Calculated properties

We ran DFT-PBEsol on Al randomly substituted for Re in Re2Al [I4/mmm] (defect-to-lattice-site ratio 6.2:100, corresponding to 9% of the rhenium positions) and found that its crystallographic density Dx is 14.4 g/cm3 and its volume dilatation referred to a perfect lattice of as many sites (uncertain by no less than 0.5 percentage points) is 0.5 %.

When the gas-phase reaction Rh(CH2CHCH2)(CO)2 → Rh(CO)2 + CH2CHCH2 is calculated with a collision-limit estimate on PBE0-D3(BJ) with Lindemann falloff (remark: not checked against measurements), the log10 of the upper-bound first-order rate constant (s⁻¹) at 300 °C under 100 Pa of N2 is -8.3.